Simulation summary

underdense amorphous InGaZnO₄ of density 5.24 g/cm³, In atom (bonded to 5 O; 2.68 Å from the defect) at interstitial H (charge +1; as a hydroxyl; nearest metals Zn at 2.4 Å, Zn at 2.4 Å, In at 2.7 Å, In at 2.7 Å and In at 2.7 Å) / LAK on r2SCAN geometries (remark: such values missed their lab check, which had only other elements; a learned potential made the glass) / quadrupole coupling C_Q of ¹¹⁵In 400 MHz
amorphous In-Ga-Zn oxide (In:Ga:Zn = 3:1:2), In atom (bonded to 6 O; 3.52 Å from the defect) at an O vacancy (charge 0; the missing O was bonded to 1 In, 1 Ga and 2 Zn; nearest metals Ga at 1.7 Å, Zn at 1.8 Å, Zn at 1.9 Å, In at 2.6 Å and Ga at 3.3 Å) / LAK on r2SCAN geometries (remark: such values missed their lab check, which had only other elements; a learned potential made the glass) / quadrupole coupling C_Q of ¹¹⁵In 277 MHz